When Ti diffusion along the Σ5(210)[001] symmetric tilt GB in bcc W is calculated with DFT (PBEsol) (remark: the same calculation in r2SCAN missed its lab check), the segregation energy, E_seg, with respect to the most stable bulk site in W (negative for attraction) is 0.00 eV.
We ran harmonic transition-state theory on r2SCAN+rVV10//rev-vdW-DF2 on Ru(CO)4* → Ru(CO)3* + CO* on NH/Ru(0001) (NH precoverage = 7.9 nm⁻²) (1.02 nm² of surface per periodic cell) (remark: the same calculation in rev-vdW-DF2 missed its lab check on clean surfaces' barriers; the layer rearranges into a higher form than its reference, and a lower one may exist; may be too fast, as any rise to the separated fragments isn't counted) and found that its log10 of the reactive uptake coefficient at 300 °C, excluding site blocking by the layer is 0.0.
We ran RPBE//rev-vdW-DF2 on CH3C(CH2)CH2(ads) → CH3C(CH)CH2(ads) + H(ads) on Al/Cu-terminated θ-CuAl2(101) (remark: not checked against measurements; the surface itself rearranges) and found that its ΔE of reaction with adsorbates at infinite separation is 0.26 eV.
We ran DFT (r2SCAN) on an O atom (of a hydroxyl; neighbours Ga at 1.99 Å (which has 3 O), Zn at 2.01 Å (4 O), Zn at 2.08 Å (4 O); H at 1.033 Å; 1.03 Å from the defect) at interstitial H (charge -1; as a hydroxyl; nearest metals Ga at 2.4 Å, Zn at 2.5 Å, Zn at 2.5 Å, Zn at 2.7 Å and Zn at 2.7 Å) in gallium zinc oxide (amorphous, 1 Ga per 2 Zn) (remark: such values missed their lab check; a learned potential made the glass; metals trap two of the electrons, and in HSE06 such forms are almost never as stable as charge +1; includes a lasting rearrangement of the glass) and found that its C_Q (e²qQ/h) of ¹⁷O is 2.73 MHz and its η (EFG) is 0.63.
We ran DFT (r2SCAN) on a Ga atom (bonded to 4 O; to 5 O without the defect; 3.75 Å from the defect) at an O vacancy holding one H (charge -1; as H on metal; the missing O was bonded to 2 Ga and 1 Zn; nearest metals Ga at 1.3 Å, Ga at 1.7 Å, Zn at 2.1 Å, Ga at 3.0 Å and Ga at 3.5 Å) in amorphous indium gallium zinc oxide with an atomic ratio of In:Ga:Zn = 1:4:1 (remark: not checked against measurements; a learned potential made the glass; metals trap two of the electrons, and in HSE06 such forms are almost never as stable as charge +1; without the cell's charged background, about 0.2 eV higher per unit of positive charge; with the core hole its sign may differ) and found that its Ga 1s XPS binding energy shift (initial-state approximation) referenced to the mean of all Ga sites in the defect-free film is -0.03 eV and its initial-state ΔBE(Ga 1s) vs. the same atom without the defect is -0.27 eV.
We ran PBEsol on HSE06 geometries on Os_Zr in baddeleyite (ZrO2) (charge +2, spin 1, about C1 symmetry, nucleus: Os with 7 O at 1.88 to 2.10 Å, part of the defect and with the most spin) (remark: transition-metal guests' couplings missed their lab check; much of the isotropic part may be the PAW potential's error; the PAW potential made test molecules' isotropic parts too large; the orbital term is left out, and may be large; the isotropic part lacks core polarization) and found that its ¹⁸⁹Os HFC constant a_iso is -188 MHz.
We ran rev-vdW-DF2 on gaseous RhC22H38N4, the monomer of Rh2(C11H19N2)4 (C11H19N2 has SMILES CC(C)(C)c1cc(C(C)(C)C)[n-]n1) (corresponding to the crystal of space group C2/c with a primitive cell of 2 formula units) and found that its harmonic frequency of the softest vibrational mode is 9 cm^-1.
We ran DD-PBE0 on HSE06 geometries on Pd_Ge in rutile GeO2 (P42/mnm) (charge -1, spin 1/2, about C2h symmetry, nucleus: Ge with 6 O at 1.80 to 1.92 Å, 3.47 Å from the atom with the most spin, mean of 4 alike) (remark: the isotropic part lacks core polarization) and found that its ⁷³Ge Fermi contact hyperfine interaction is -6.91 MHz and its uniaxial part (A∥ − A_iso)/2 of the Ge-73 hyperfine tensor is -0.38 MHz.
We ran DFT (r2SCAN) on Sb_Y in cubic Y2O3 (Ia-3) (6-coordinate Y site, mean Y–O bond length 2.28 Å, spin-only moments 1 μB (charge -1) and 0 μB (charge -2)) (remark: one charge is never the lowest (negative U); the host also self-traps holes; such values missed their lab check) and found that its PL FWHM (0 K, hole capture, initial charge -2) is 0.45 eV.
We ran r2SCAN+rVV10 on a 3-atom Co cluster on α-cristobalite SiO2(101) with 4.9 single silanols per nm² (lowest flat-lying form) (remark: may include a change of the surface itself) and found that its shortest Co-Co bond length in the cluster is 2.20 Å, its shortest distance to a surface O atom is 1.94 Å, its total Bader charge of the cluster is 0.41 e, its cluster-projected net spin moment, Hirshfeld scheme is 5.2 μB and its cluster–support adhesion energy, E_adh (gas-phase cluster fixed in the adsorbed geometry as reference, positive for binding) is 1.21 eV.
When P at the coincidence boundary between Rh (111) and Ti (0001) (substituting on the most compressed Rh site, solute coverage 1 atom/1.00 nm², coincidence of 16:13 surface cells, twist angle 13.9°, in-plane strain in Ti of 1.6% and 1.6%) is calculated with DFT (r2SCAN) (remark: not checked against measurements; an idealized interface, with no sites tried inside the Ti), the segregation energy relative to a substitutional site in bulk Rh (negative = favorable segregation) is -0.23 eV.
When gallium impurity atoms dissolved in hexagonal MoP (P-6m2) (Δμi ≤ 0 and vacancy E_f ≥ 0 as the only bounds on the rich limits, no limits from other compounds) is calculated with optB86b-vdW on r2SCAN geometries (remark: not checked against measurements), the equilibrium Ea for interstitial diffusion from the ground-state site, Mo-rich is 6.20 eV and the equilibrium Ea for interstitial diffusion from the ground-state site, P-rich is 4.83 eV.
We ran PBE0-D3(BJ)/SMD//B3LYP-D4 on the aqueous cleavage of the Si-N bond of Si(NHSiH3)(OH)2-NHSiH3 (a cluster model of silicon nitride) by F⁻ with NH4⁺ (3 further explicit waters, etchant at 1 mol/L, its parts already together, associative path) (remark: this method missed its lab check; ωB97M-V's Si-N barriers are far below those from measured etch rates) and found that its overall free-energy barrier ΔG‡ (25 °C, largest climb from the reactants or any earlier minimum) is 47.7 kJ mol⁻¹ and its log10 of the Eyring rate constant per bond (s⁻¹) at 25 °C and 1 M preassociated etchant is 4.4.
When the second intermediate in the aqueous cleavage of the Si-O bond of SiF3-OSn(OH)3 (a cluster model of a silicate of Sn) by F⁻ (3 further explicit waters, etchant at 1 mol/L, associative path; at this point: adduct) is calculated with ωB97M-V/SMD//B3LYP-D4, the bond order (Wiberg) of the Si–O linkage to the departing fragment is 0.66, the net atomic charge of the silicon centre from intrinsic atomic orbitals is 2.06 e and the IAO partial charge of the leaving oxygen atom is -0.87 e.
When the C_O–V_O pair in monoclinic HfO2 (4-fold Hf-coordinated O site (mean distance 2.20 Å) and 3-fold Hf-coordinated O site (mean distance 2.08 Å), total magnetic moment 0 μB for q = +2 and 1 μB for q = +1, metastable configuration for q = +1) is calculated with DFT (r2SCAN) (remark: it has rearranged away from the named sites; one charge is never the lowest (negative U); one vibration describes it poorly; from an extrapolated curve; such values missed their lab check), the mean number of phonons emitted (Huang–Rhys factor) on relaxing in charge state +1 from the charge +2 geometry is 35.
We ran harmonic transition-state theory on RPBE//rev-vdW-DF2 on the reaction H2O* + Br* → HBr* + OH* on Mo/Si-terminated tetragonal MoSi2(110) and found that its log10 of the forward rate coefficient in s⁻¹ per surface site at 200 °C, for unit coverages of the reactants is 2.1, its log10 of the forward rate coefficient in s⁻¹ per surface site at 300 °C, for unit coverages of the reactants is 3.8, its log10 of the forward rate coefficient in s⁻¹ per surface site at 400 °C, for unit coverages of the reactants is 5.0 and its log10 of the reverse rate constant in s⁻¹ at 300 °C, per site at unit coverages is 12.5.
We ran r2SCAN-D4/SMD//B3LYP-D4 on the breaking of the silicon-silicon bond in Si(SiH3)(OH)2-SiH3 (a molecular model of silicon) by the HF2⁻ ion in water (microsolvated by 4 extra waters, 1 mol/L etchant, associative route) (remark: this method missed its lab check; the change with temperature is unreliable) and found that its log10 k (Eyring, per bond, k in s⁻¹, 80 °C, 1 M etchant) is 4.6.
When the V_O–H_i pair in hafnon (HfSiO4) (charge state -3) is calculated with DFT (r2SCAN) (remark: such values missed their lab check; the frozen core may make Si's shifts 10 to 20% too large), the Si 2p binding energy shift relative to defect-free bulk in the initial-state approximation (single atom 1.4 Å from the defect centre) is -2.33 eV and the Si 2p binding energy shift relative to defect-free bulk in the initial-state approximation (single atom 3.0 Å from the defect centre) is -0.71 eV.
When Hf on Al's site next to Si on Al's site in α-Al2O3 (R-3c) (charge -1, spin 1/2, about C3 symmetry, nucleus: Hf with 6 O at 1.99 to 2.22 Å, part of the defect, 2.66 Å from the atom with the most spin) is calculated with PBEsol on HSE06 geometries (remark: this charge is never the stable one; the isotropic part lacks core polarization), the ¹⁷⁷Hf Fermi contact hyperfine interaction is 27.7 MHz and the ¹⁷⁷Hf dipolar HFC A_dip (A∥ = A_iso + 2A_dip) is 2.31 MHz.
We ran hybrid DFT (HSE06) on interstitial hydrogen near the interfaces of SiO2 with the two polar faces of 4H-SiC (model 3) (2.0 Å past interface 2 into amorphous SiO2 on the 4H-SiC(000-1) C face, bonds to 1 C when charged +1, to 1 C when charged -1) (remark: one site in one model; shallow levels aren't counted; includes a wider rearrangement of the stack; its depth differs with its charge) and found that its most stable defect charge state at the valence-band edge of 4H-SiC is 1 e and its stable charge q for a Fermi energy at the 4H-SiC conduction-band edge is -1 e.
We ran DFT (r2SCAN) on heavily doped InGaZnO4 (R3m) in which 1.4×10²¹ tellurium atoms per cm³ replace 11.1% of the indium atoms (Ga and Zn in different layers, q = 0 dopant with periodic images, r2SCAN lattice of the undoped host, site point group m) (remark: not checked against measurements; the cell's shape limits the site symmetry; another form is close in energy, and other methods may prefer it) and found that its average first-shell distance around tellurium is 2.192 Å, its d_min(Te–NN) is 2.068 Å, its maximum nearest-neighbour distance of Te is 2.317 Å, its Te off-center displacement is 0.03 Å and its average bond length of the replaced host atom before doping is 2.188 Å.
We ran DD-PBE0 on HSE06 geometries on Pd_Ga in monoclinic Ga2O3 (charge 0, spin 1/2, on the Ga site with 6 O at a mean 2.00 Å, about C1 symmetry, nucleus: Ga with 6 O at 1.89 to 2.10 Å, 3.08 Å from the atom with the most spin) (remark: the isotropic part lacks core polarization) and found that its Fermi contact term for ⁶⁹Ga is -23.2 MHz and its anisotropic part (A∥ − a_iso)/2 of the ⁶⁹Ga hyperfine interaction is 0.58 MHz.
We ran harmonic transition-state theory on r2SCAN+rVV10//rev-vdW-DF2 on HfH(NH2)* → Hf(NH2)* + H* on Hf/N-terminated HfN(100) (remark: the same calculation in rev-vdW-DF2 missed its lab check on barriers) and found that its log10 of the forward rate constant in s⁻¹ at 200 °C is 0.3, its log10 of the forward rate constant in s⁻¹ at 300 °C is 2.6, its log10 of the forward rate constant in s⁻¹ at 400 °C is 4.2 and its log10 of the reverse rate constant in s⁻¹ at 300 °C, per site at unit coverages is 9.5.
We ran HSE06 on r2SCAN+rVV10 geometries on polar orthorhombic (Pca21) ZrO2 with In on 6.25% of the cation sites and compensating vacancies on 1.56% of the O sites (ε = +2% (biaxial), (001) film, Zr30In2O63 SQS supercell, uniform P reversal, spacer and polar layers trading places) (remark: not checked against measurements; the path passes a structure below both polar states; the band's highest image may be no saddle; may be too low, as this method's own top may lie elsewhere) and found that its ΔEsw (switching barrier) is 12.8 meV per formula unit.